Formula; Space group; System; Method; Remark; Result; experiment
In₂Al₂NP₃; #156; (112̄0) surface plane, 3.8 Å thick film; HSE12s; -; EA 3.25 eV; -
Sb₂Se₂Te; #166; point defect Pd_Sb, 1/14 substitution; r2SCAN meta-GGA; doubtful: it includes the strain energy of another functional's geometry; substitution energy 0.42 eV; -
LaCuO3; R-3c; Mn substituting for Cu, 1 in 8; r2SCAN meta-GGA; doubtful: the cells may be in different spin or electronic states, so their differences needn't come from the stated change; substitution energy -5.20 eV; -
Ge₄Bi₃InTe₁₀; #6; neutral point defect Vac_Ge (site 3 of 4), cell size N_atoms = 36; OFR2; doubtful: the average over energy may be far from the value at the Fermi level itself, and can even change the other way; average DOS within approximately ±0.4 eV of the Fermi level 0.302 states/eV per atom; -
L12 TaRh₃; -; (111) surface plane, 11.1 Å thick film; PET-MAD-S 1.6 (machine-learned potential); -; specific surface energy 2.64 J/m2; -
TaMo₄Se₁₀; #1; -; r2SCAN+D3(BJ); -; "lattice parameter a 5.788 Å; unit cell dimension b 6.661 Å; c-axis lattice parameter 8.844 Å; mass density 7.292 g/cm3; mean NN distance 2.528 Å; average interlayer spacing 6.376 Å"; -
Zr₃Ir₂AuAl₃; #189; (101̄0) surface plane, 6.3 Å thick film; r2SCAN meta-GGA; -; work function φ 4.03 eV; -
Bi₂Se₂Te; #71; -; PET-OMat-S+D3(BJ) (machine-learned potential); doubtful: it relaxed to a cell whose proportions differ from the given one's by over 8%; E_form -0.22 eV/atom; Bi2Se2Te (R-3m): formation enthalpy -128 kJ/mol